BaTeO4 (I41/a) | MACE-MPA-0 (machine-learned potential) | Voigt–Reuss–Hill shear modulus: 24.46 GPa | polycrystalline Young's modulus (Hill): 64.24 GPa | elastic stiffness constant C11: 93.18 GPa | elastic stiffness constant C12: 48.99 GPa | elastic stiffness constant C13: 38.98 GPa | elastic stiffness constant C33: 79.73 GPa
ordered Sc₀.₅Al₀.₅N (P4/mmm) | GGA-PBE | cell volume per atom: 10.2 A^3/atom
diamond cubic silicon (Fd3̄m) | HSE06@PBE | calculated energy gap: 1.13 eV [experiment: band gap = 1.11 eV (diamond, 298 K)]
CsCl-type TiFe | GGA-PBEsol | cell parameter a: 2.920 Å [experiment: a = 2.977 Å (CsCl structure, 298 K)]